Computed values

formula & system & functional & remark & trap energy above the o-Hf₀.₅Zr₀.₅O₂ valence band maximum, +1/0 transition [eV] & trap energy above the o-Hf₀.₅Zr₀.₅O₂ valence band maximum, 0/-2 transition [eV] \\
\hline
an O vacancy near the interface of orthorhombic Hf0.5Zr0.5O2(100) on amorphous SiO2 & 1.8 Å into the orthorhombic Hf0.5Zr0.5O2 from interface 2, at a site bonded to 1 Hf + 2 Zr & r2SCAN & one site in one model; the same calculation in HSE06 missed its lab check & 3.29 & 4.13 \\